MgV2Ga4 (space group I4/mmm), v_Mg[0], 28 atoms per supercell, pure elements as reference by r2SCAN+SOC => E_form 0.36 eV
La2VRh3As4 (space group C222), Si substituting for As (site 2 of 3), 1 in 12 by r2SCAN => lattice parameter along the a axis 6.135 Å, b 6.136 Å, lattice constant c 10.01 Å, avg. dopant–NN distance (4 neighbors) 2.396 Å, volume change per atom -0.576 %
Ta4CoSi (space group P4/mcc), (101) surface, 5.8 Å film by r2SCAN => density of states within about 0.2 eV of the Fermi energy 0.844 states/eV per atom
Ru4CuAl5 (space group P4/m), (110) facet, 9.3 Å thick film by r2SCAN => WF 4.31 eV
Ti2IrPdCu2Al2 (space group P-4m2), Au_Pd, 1/4 substitution by r2SCAN+rVV10 => substitutional energy 0.56 eV
Ti2Nb2CN3 (space group P4/mmm), neutral Nb-on-Ti antisite (next to 6 N), 32-atom cell, from the pure elements by mBEEF (remark: doubtful: it includes the strain energy of another functional's geometry) => E_form 1.56 eV
Ba5InAl5 (space group P-6m2), Ga_Al (4-fold site), 1/15 substitution by rev-vdW-DF2 (remark: doubtful: the cells may differ in a second way, such as a distortion that only some of them made, so their differences needn't come from the stated change) => density of states within about 0.4 eV of the Fermi energy 0.611 states/eV per atom
MgHf4N5 (space group I4/m), (001) facet, 8.9 Å thick film by HSE12s => density of states within about 0.2 eV of the Fermi energy 0.160 states/eV per atom
CaPd2GeSi (space group I4mm), (100) surface, 8.4 Å film by PET-OMAD-S (machine-learned potential) => specific surface energy 1.10 J/m^2
monocalcium aluminate (space group P2_1/m), Ti_Al (site 2 of 2), 1/16 substitution by TASK => total spin magnetic moment of the cell 1 Bohr magnetons, largest local magnetic moment (spin contribution) 0.811 Bohr magnetons
Ni2Si3 (space group P63/mmc), Co substituting for Ni, 1 in 12 by BLYP => density of states within about 0.4 eV of the Fermi energy 0.289 states/eV per atom
CrPt2Ni (space group I-4m2) by PBEsol+DMFT => largest long-lived d-shell local moment in the paramagnetic state 2.460 Bohr magnetons, maximum instantaneous local moment of a d shell 3.055 Bohr magnetons
HfZrSn (space group Pnma) by r2SCAN => lattice parameter along the a axis 5.940 Å, b 4.843 Å, lattice constant c 9.138 Å
YLuNb2O8 (space group P2), V_Nb[0] (site 2 of 2), 24-atom supercell by r2SCAN => total spin magnetic moment of the cell 5 Bohr magnetons
CoTeBr (space group Pmmn), two-dimensional (2D) nanosheet, 2-layer by vdW-DF => total magnetic moment per atom 0.00 μB per atom
NbW7 (space group P4/mmm), Mo_W (site 4 of 4), 1/28 substitution by HSE06 => density of states within about 0.4 eV of the Fermi energy 0.307 states/eV per atom
Ag2ZnIn2S5 (space group Cm), (010) facet, 7.9 Å thick film by HSE06 => electron affinity 4.21 eV
Ag8Cu, (001)-oriented film, around 11 Å thick, {311} surface in the parent cubic setting by PBEsol => calculated E_g 0.00 eV
La4Cu2O (space group I4/mmm), (100) facet, 4.9 Å thick film by HISS => WF 2.53 eV
MgCu5 (space group C2/m), (100) facet, 7.8 Å thick film by WC => WF 4.30 eV
MgY2GeO6 (space group R-3), (11-20) surface, 10.8 Å film by optB86b-vdW (remark: doubtful: it includes the strain energy of another functional's geometry) => specific surface energy 1.37 J/m^2
palladium silicide (space group Fm-3m), Bi_Si, 1/8 substitution by r2SCAN => substitutional energy 2.36 eV
Ag3Te (space group Pm-3m), (111) surface, 9.8 Å film by MS-PBEl => WF 4.43 eV
PtAl4Ge (space group P4/mmm), (101) facet, 6.9 Å thick film by LDA (remark: doubtful: it includes the strain energy of another functional's geometry) => specific surface energy 1.02 J/m^2